Formula & Symmetry & System & Method & Remark & Result \\
\hline
H3 Mg3 P1 & Pm$\bar{3}$m & - & PBEsol & - & cell length a 4.787 angstrom; density ρ 1.618 g/cm3; mean nearest-neighbour distance 2.394 angstrom \\
Co1 F4 Fe1 & Cmmm & -2.4% uniaxial deformation along [010] & PBE & doubtful & cell length a 6.674 angstrom; c-axis length 3.294 angstrom; shortest Fe–X distance (X in the first shell) 2.010 angstrom; largest Fe–ligand distance in the first coordination shell 2.104 angstrom \\
In4P2NSb & R3m & +0.5% biaxial strain in the (0001) plane & r²SCAN & - & cell length a 4.132 angstrom; c-axis length 41.06 angstrom; density ρ 5.392 g/cm3; mean nearest-neighbour distance 2.447 angstrom; shortest P–X distance (X in the first shell) 2.509 angstrom; largest P–ligand distance in the first coordination shell 2.583 angstrom \\
HoEu2Co8Al & P63/mmc & - & PBE+U & - & cell length a 5.090 angstrom; c-axis length 16.52 angstrom \\